{"compound": "PbCdSnSe3", "space_group": "P3m1, No. 156", "method": "r²SCAN", "electron effective mass [electron masses]": 0.22}
{"compound": "Ba2SrSc4O9", "space_group": "R-3m, No. 166", "method": "GGA-PBEsol", "remark": "doubtful", "electron effective mass [electron masses]": 0.65}
{"compound": "Cd3AsBr2Cl", "space_group": "Pm, No. 6", "method": "GGA-PBEsol", "electron effective mass [electron masses]": 0.14}
{"compound": "Cd7S2Se3Te2", "space_group": "R3m", "method": "HSE", "electron effective mass [electron masses]": 0.12}
{"compound": "Ga2AlNP2", "space_group": "Imm2, No. 44", "method": "r²SCAN", "electron effective mass [electron masses]": 0.15}
{"compound": "MgSnTeO6", "space_group": "P312, No. 149", "method": "GGA-PBEsol", "electron effective mass [electron masses]": 0.31}
{"compound": "CdHg2Zn2Te5", "space_group": "R3m", "method": "r²SCAN+D3(BJ)", "electron effective mass [electron masses]": 0.05}
{"compound": "strontium aluminum niobate", "space_group": "P4/mmm, No. 123", "method": "r²SCAN+rVV10", "electron effective mass [electron masses]": 0.43}
{"compound": "CuSn2GaO4", "space_group": "C2/m, No. 12", "method": "r²SCAN", "electron effective mass [electron masses]": 0.84}
{"compound": "Ba4Zn2Sb3P", "space_group": "Cm, No. 8", "method": "EV93", "electron effective mass [electron masses]": 0.76}
{"compound": "CaMgTe2", "space_group": "Cmcm, No. 63", "method": "GGA-PBEsol", "electron effective mass [electron masses]": 0.48}
{"compound": "SnGe2SiO8", "space_group": "Cmmm", "method": "r²SCAN", "electron effective mass [electron masses]": 0.28}
{"compound": "MgBe2ZnS4", "space_group": "P-42m, No. 111", "method": "PBEsol+U", "electron effective mass [electron masses]": 0.59}
{"compound": "SrPbN2", "space_group": "I-42d, No. 122", "method": "DFT-LDA", "electron effective mass [electron masses]": 0.18}
{"compound": "KIF2", "space_group": "P63/mmc, No. 194", "method": "GGA-PBEsol", "electron effective mass [electron masses]": 0.83}
{"compound": "BaAgAuSiSe4", "space_group": "C2, No. 5", "method": "TM", "electron effective mass [electron masses]": 0.25}